When the band of the rock of CH3 bonded to N (mixed with the antisymmetric N-C stretch of CH3 bonded to N; the 2nd highest in wavenumber of 4 such; 2 modes per cell) at the reacting site before the step O-H* + O-SiMe2(NMe2)* → (O)2SiMe2* + HNMe2 (earlier: SiMe2(NMe2)2 binds at O-H and loses NMe2 as HNMe2) on a-SiO$_2$ with 4.1 surface OH sites per nm² (1.5 nm² cell) is calculated with r2SCAN+rVV10 (remark: one small patch, and a learned potential made the glass), the fraction of the band's vibrational character from the assigned motion is 57 %.